According to DFT (PBEsol), ordered RuSi0.25Ge0.75 (R3, #146) has a Voigt–Reuss–Hill shear modulus of 92.42 GPa, a Young's modulus E in the Hill approximation of 240.8 GPa, an elastic tensor component C11 of 349.5 GPa, an elastic tensor component C12 of 141.7 GPa, an elastic tensor component C13 of 117.7 GPa and an elastic tensor component C33 of 377.9 GPa.
According to SevenNet-0 (machine-learned potential), Sr2GeTe3 (P-3m1) has a Voigt–Reuss–Hill shear modulus of 19.28 GPa, a Young's modulus E in the Hill approximation of 48.21 GPa, a polycrystalline Poisson's ratio ν (Hill average) of 0.251, a polycrystalline longitudinal elastic wave velocity v_l of 3.357 km/s, a shear sound speed (polycrystalline) of 1.937 km/s and a Debye temperature derived from elastic moduli of 197.7 K.
According to DFT (PBE), GaAlCu2O4 (P-3m1, #164) has a Voigt–Reuss–Hill shear modulus of 67.89 GPa, a Young's modulus E in the Hill approximation of 178.3 GPa, an elastic tensor component C11 of 250.3 GPa, an elastic tensor component C12 of 77.15 GPa and an elastic tensor component C13 of 88.26 GPa.
At the PET-MAD-S 1.6 (machine-learned potential) level, PbSnSi6 (R3m, #160) shows a Voigt–Reuss–Hill shear modulus of 37.63 GPa, a Young's modulus E in the Hill approximation of 95.58 GPa, an elastic tensor component C11 of 125.9 GPa, an elastic tensor component C12 of 46.72 GPa, an elastic tensor component C13 of 36.73 GPa and an elastic tensor component C33 of 131.1 GPa.
At the MACE-MPA-0 (machine-learned potential) level, NiCoGeSi (Pm, #6) shows a Voigt–Reuss–Hill shear modulus of 76.32 GPa, a Young's modulus E in the Hill approximation of 198.4 GPa, a polycrystalline Poisson's ratio ν (Hill average) of 0.300, a polycrystalline longitudinal elastic wave velocity v_l of 6.086 km/s, a shear sound speed (polycrystalline) of 3.253 km/s and a Debye temperature derived from elastic moduli of 465.3 K.
According to rigid-ion Morse (force field), TiZrBa2O6 (Fm-3m, #225) has a Voigt–Reuss–Hill shear modulus of 89.40 GPa, a Young's modulus E in the Hill approximation of 228.1 GPa, an elastic tensor component C11 of 263.5 GPa, an elastic tensor component C12 of 122.8 GPa, an elastic tensor component C44 of 105.0 GPa and a polycrystalline Poisson's ratio ν (Hill average) of 0.276.
According to MACE-MPA-0 (machine-learned potential), HfSiN2O (Cc, #9) has a Voigt–Reuss–Hill shear modulus of 52.19 GPa, a Young's modulus E in the Hill approximation of 136.9 GPa, a polycrystalline Poisson's ratio ν (Hill average) of 0.311, a polycrystalline longitudinal elastic wave velocity v_l of 5.899 km/s, a shear sound speed (polycrystalline) of 3.088 km/s and a Debye temperature derived from elastic moduli of 415.1 K.
According to MACE-MPA-0 (machine-learned potential), Ge2Si5C5 (Cm, #8) (remark: doubtful: it relaxed to a cell whose proportions differ from the given one's by over 8%) has a Voigt–Reuss–Hill shear modulus of 50.86 GPa and a Young's modulus E in the Hill approximation of 135.5 GPa.
According to MACE-MPA-0 (machine-learned potential), Li4PbSe2I2 (P4/mmm) has a Voigt–Reuss–Hill shear modulus of 11.71 GPa, a Young's modulus E in the Hill approximation of 30.76 GPa, an elastic tensor component C11 of 46.81 GPa, an elastic tensor component C12 of 22.71 GPa, an elastic tensor component C13 of 18.91 GPa and an elastic tensor component C33 of 35.93 GPa.
According to PET-MAD-S 1.6 (machine-learned potential), SnCsBrCl2 perovskite (P4/mmm, #123) has a Voigt–Reuss–Hill shear modulus of 9.86 GPa, a Young's modulus E in the Hill approximation of 25.97 GPa, an elastic tensor component C11 of 50.87 GPa, an elastic tensor component C12 of 12.81 GPa, an elastic tensor component C13 of 8.72 GPa and an elastic tensor component C33 of 50.53 GPa.
According to PET-OMat-S (machine-learned potential), PbZnSSe (P4/mmm) has a Voigt–Reuss–Hill shear modulus of 25.97 GPa, a Young's modulus E in the Hill approximation of 66.93 GPa, an elastic tensor component C11 of 78.27 GPa, an elastic tensor component C12 of 47.17 GPa, an elastic tensor component C13 of 25.94 GPa and an elastic tensor component C33 of 122.4 GPa.
According to SevenNet-l3i5 (machine-learned potential), AlSc2N3 (R3, #146) has a Voigt–Reuss–Hill shear modulus of 60.89 GPa, a Young's modulus E in the Hill approximation of 161.4 GPa, an elastic tensor component C11 of 247.3 GPa, an elastic tensor component C12 of 163.0 GPa, an elastic tensor component C13 of 119.5 GPa and an elastic tensor component C33 of 159.3 GPa.
At the SevenNet-l3i5 (machine-learned potential) level, PtCuIrRu (P4mm, #99) shows a Voigt–Reuss–Hill shear modulus of 67.85 GPa, a Young's modulus E in the Hill approximation of 181.9 GPa, an elastic tensor component C11 of 384.7 GPa, an elastic tensor component C12 of 130.0 GPa, an elastic tensor component C13 of 152.8 GPa and an elastic tensor component C33 of 183.9 GPa.
According to MACE-MPA-0 (machine-learned potential), ordered Ge0.5Si1.5C3 (Cm, #8) (remark: doubtful: this method may have relaxed the cell to another structure than the given one) has a Voigt–Reuss–Hill shear modulus of 70.18 GPa and a Young's modulus E in the Hill approximation of 182.2 GPa.
At the DFT (PBEsol) level, In3As2Sb (P3m1, #156) (remark: doubtful: the k-mesh, or the interpolation on it, may be too coarse) shows a Voigt–Reuss–Hill shear modulus of 20.94 GPa, a Young's modulus E in the Hill approximation of 55.14 GPa, an elastic tensor component C11 of 79.74 GPa, an elastic tensor component C12 of 40.72 GPa, a polycrystalline Poisson's ratio ν (Hill average) of 0.317 and an estimated Vickers hardness (empirical correlation) of 3.162 GPa.
At the r2SCAN meta-GGA level, rock-salt BaSe (Fm-3m) shows a Voigt–Reuss–Hill shear modulus of 22.97 GPa, a Young's modulus E in the Hill approximation of 57.46 GPa, an elastic tensor component C11 of 87.99 GPa, an elastic tensor component C12 of 13.56 GPa and an elastic tensor component C44 of 16.46 GPa.
According to PET-OMat-S (machine-learned potential), Ba2ZrTe4 (I4/mmm) has a Voigt–Reuss–Hill shear modulus of 12.67 GPa, a Young's modulus E in the Hill approximation of 33.98 GPa, an elastic tensor component C11 of 65.31 GPa, an elastic tensor component C12 of 16.25 GPa, an elastic tensor component C13 of 23.25 GPa and an elastic tensor component C33 of 65.05 GPa.
According to PET-MAD-S 1.6 (machine-learned potential), ordered Sn0.375Ge0.0625Si0.5625 (R3m, #160) has a Voigt–Reuss–Hill shear modulus of 32.25 GPa, a Young's modulus E in the Hill approximation of 82.45 GPa, an elastic tensor component C11 of 109.8 GPa, an elastic tensor component C12 of 38.09 GPa, an elastic tensor component C13 of 34.49 GPa and an elastic tensor component C33 of 125.0 GPa.
At the MACE-MPA-0 (machine-learned potential) level, NbInS4 (I-4, #82) shows a Voigt–Reuss–Hill shear modulus of 9.95 GPa, a Young's modulus E in the Hill approximation of 24.50 GPa, an elastic tensor component C11 of 26.06 GPa, an elastic tensor component C12 of 4.59 GPa, an elastic tensor component C13 of 11.60 GPa and an elastic tensor component C33 of 32.51 GPa.
At the MACE-MPA-0 (machine-learned potential) level, Ga2MgN2 (R-3m, #166) shows a Voigt–Reuss–Hill shear modulus of 45.17 GPa, a Young's modulus E in the Hill approximation of 115.0 GPa, an elastic tensor component C11 of 178.2 GPa, an elastic tensor component C12 of 59.34 GPa, an elastic tensor component C13 of 10.31 GPa and an elastic tensor component C33 of 245.8 GPa.
At the MACE-MPA-0 (machine-learned potential) level, ReTiNb2 (P2/m, #10) shows a Voigt–Reuss–Hill shear modulus of 62.81 GPa, a Young's modulus E in the Hill approximation of 171.5 GPa, a polycrystalline Poisson's ratio ν (Hill average) of 0.366, a polycrystalline longitudinal elastic wave velocity v_l of 5.344 km/s, a shear sound speed (polycrystalline) of 2.460 km/s and a Debye temperature derived from elastic moduli of 322.2 K.
At the PET-OMat-S (machine-learned potential) level, AgMg (Pm-3m, #221) (using the YAg cell parameters) shows a Voigt–Reuss–Hill shear modulus of 7.86 GPa, a Young's modulus E in the Hill approximation of 19.09 GPa, an elastic tensor component C11 of 14.99 GPa, an elastic tensor component C12 of 9.22 GPa, an elastic tensor component C44 of 14.96 GPa and a polycrystalline Poisson's ratio ν (Hill average) of 0.214.
According to MACE-MPA-0 (machine-learned potential), ordered InSb0.2As0.8 (R3m, #160) has a Voigt–Reuss–Hill shear modulus of 18.72 GPa, a Young's modulus E in the Hill approximation of 49.71 GPa, an elastic tensor component C11 of 79.04 GPa, an elastic tensor component C12 of 35.08 GPa, an elastic tensor component C13 of 30.09 GPa and an elastic tensor component C33 of 85.00 GPa.
At the SevenNet-0 (machine-learned potential) level, Na2PrTe2F (Cmmm) shows a Voigt–Reuss–Hill shear modulus of 15.20 GPa, a Young's modulus E in the Hill approximation of 38.86 GPa, a polycrystalline Poisson's ratio ν (Hill average) of 0.278, a polycrystalline longitudinal elastic wave velocity v_l of 3.519 km/s, a shear sound speed (polycrystalline) of 1.951 km/s and a Debye temperature derived from elastic moduli of 203.9 K.
According to PET-OMAD-S (machine-learned potential), PdLi2H4 (I4/mmm, #139) has a Voigt–Reuss–Hill shear modulus of 14.88 GPa, a Young's modulus E in the Hill approximation of 39.05 GPa, an elastic tensor component C11 of 94.57 GPa, an elastic tensor component C12 of 7.76 GPa, an elastic tensor component C13 of 9.73 GPa and an elastic tensor component C33 of 70.41 GPa.
At the DFT (PBEsol) level, NaCl-type CaTe shows a Voigt–Reuss–Hill shear modulus of 25.75 GPa, a Young's modulus E in the Hill approximation of 63.87 GPa, an elastic tensor component C11 of 95.38 GPa, an elastic tensor component C12 of 13.80 GPa and an elastic tensor component C44 of 18.75 GPa.
At the PET-OMat-S (machine-learned potential) level, Cs2VPbBr6 (Fm-3m) shows a Voigt–Reuss–Hill shear modulus of 10.92 GPa, a Young's modulus E in the Hill approximation of 28.26 GPa, an elastic tensor component C11 of 48.53 GPa, an elastic tensor component C12 of 9.93 GPa and an elastic tensor component C44 of 7.32 GPa.
According to PET-MAD-S 1.6 (machine-learned potential), ordered Hf0.75Zr0.25N (Cmmm, #65) has a Voigt–Reuss–Hill shear modulus of 130.2 GPa, a Young's modulus E in the Hill approximation of 327.1 GPa, a polycrystalline Poisson's ratio ν (Hill average) of 0.256, a polycrystalline longitudinal elastic wave velocity v_l of 5.740 km/s, a shear sound speed (polycrystalline) of 3.287 km/s and a Debye temperature derived from elastic moduli of 478.1 K.
According to SevenNet-0+D3(BJ) (machine-learned potential), H12CuGeN2O6 (P-1, #2) (remark: doubtful: it relaxed to a cell whose proportions differ from the given one's by over 8%) has a Voigt–Reuss–Hill shear modulus of 23.73 GPa, a Young's modulus E in the Hill approximation of 61.21 GPa and a polycrystalline Poisson's ratio ν (Hill average) of 0.290.
At the SevenNet-l3i5 (machine-learned potential) level, ScGaAl2O6 (R3) shows a Voigt–Reuss–Hill shear modulus of 95.05 GPa, a Young's modulus E in the Hill approximation of 246.1 GPa, an elastic tensor component C11 of 359.9 GPa, an elastic tensor component C12 of 157.5 GPa, an elastic tensor component C13 of 111.2 GPa and an elastic tensor component C33 of 323.8 GPa.
According to MACE-MPA-0 (machine-learned potential), ordered Sc0.5In0.5N (P4/mmm, #123) has a Voigt–Reuss–Hill shear modulus of 115.4 GPa, a Young's modulus E in the Hill approximation of 285.4 GPa, an elastic tensor component C11 of 362.9 GPa, an elastic tensor component C12 of 75.88 GPa, an elastic tensor component C13 of 110.8 GPa and an elastic tensor component C33 of 306.9 GPa.
According to DFT (PBE), Al4PN3 (P-43m) has a Voigt–Reuss–Hill shear modulus of 85.59 GPa, a Young's modulus E in the Hill approximation of 214.6 GPa, an elastic tensor component C11 of 217.9 GPa, an elastic tensor component C12 of 109.0 GPa, an elastic tensor component C44 of 116.0 GPa and a polycrystalline Poisson's ratio ν (Hill average) of 0.254.